crystal; symmetry; case; theory; electronic density of states near the Fermi level (within about 0.4 eV) [states/eV per atom]
TaTi2SnSe8; P3m1; Bi substituting for Ti (site 2 of 2), 25% Bi; rev-vdW-DF2; 0.411
InO2Ti4Zn; P-6m2; lead at the titanium position (PbTi) (site 1 of 2), 1-in-16 replacement; BEEF-vdW; 0.668